Simulation summary

We ran r2SCAN+rVV10 with HSE06 band edges on the 2D heterostructure zirconium diselenide/platinum ditelluride (remark: unreliable, as it has next to no gap; this method failed a lab check: barrier for holes) and found that its VBM of PtTe<sub>2</sub> relative to ZrSe<sub>2</sub> is 1.168 eV.
We ran r2SCAN+rVV10 on a film of copper (001) on barium oxide (001) and found that its interface distance d<sub>int</sub> is 2.46 Å.
We ran r2SCAN+rVV10 with HSE06 band edges on I4/mmm Ba4As2O(101) on Fm-3m MgO(100) and found that its VBM of Ba<sub>4</sub>As<sub>2</sub>O relative to MgO is 3.11 eV and its CBM of Ba<sub>4</sub>As<sub>2</sub>O relative to MgO is -2.45 eV.
We ran HSE06+SOC on the In<sub>0.6875</sub>Ga<sub>0.3125</sub>As<sub>0.5</sub>Sb<sub>0.5</sub>/In<sub>x</sub>Al<sub>1−x</sub>Sb (x = 0.1875) interface, pseudomorphic on In<sub>0.1875</sub>Al<sub>0.8125</sub>Sb(001) and found that its CBM of In<sub>0.1875</sub>Al<sub>0.8125</sub>Sb relative to In<sub>0.6875</sub>Ga<sub>0.3125</sub>As<sub>0.5</sub>Sb<sub>0.5</sub> is 1.239 eV, its VBM of In<sub>0.6875</sub>Ga<sub>0.3125</sub>As<sub>0.5</sub>Sb<sub>0.5</sub> relative to In<sub>0.1875</sub>Al<sub>0.8125</sub>Sb is 0.142 eV, its theoretical band gap E<sub>g</sub> of In<sub>0.6875</sub>Ga<sub>0.3125</sub>As<sub>0.5</sub>Sb<sub>0.5</sub> is 0.101 eV and its theoretical band gap E<sub>g</sub> of In<sub>0.1875</sub>Al<sub>0.8125</sub>Sb is 1.482 eV.
When vanadium pentoxide (001) covered by chromium (111) is calculated with r2SCAN+rVV10, the d<sub>min</sub> (film–substrate) is 1.88 Å and the interface dipole barrier is -3.50 eV.
When a film of molybdenum (110) on quartz-type silica (0001) is calculated with r2SCAN+rVV10 with HSE06 band edges, the Schottky barrier to the conduction band is 2.05 eV. Experiment gives Mo on SiO2 (amorphous) a Schottky barrier for electrons of 3.4 eV (film, 300 K, photoelectric threshold, metal into oxide, internal photoemission).
We ran r2SCAN+rVV10 on dimolybdenum carbide (111) covered by tantalum phosphide (103) and found that its work per unit area to separate the interface into two free surfaces is 3.55 J m-2, its d<sub>min</sub> (film–substrate) is 2.33 Å and its interfacial contact potential is 0.77 eV.
When amorphous SiO2/largely crystalline HfO2 with an oxide layer of 50% Nd and 50% Sc, at 3.6×10¹⁴ cations/cm² is calculated with r2SCAN with HSE06's opening (remark: a learned potential made the glass; this method failed its lab check; 4f levels left out), the theoretical slab energy gap (E<sub>c</sub> − E<sub>v</sub>) is 5.134 eV.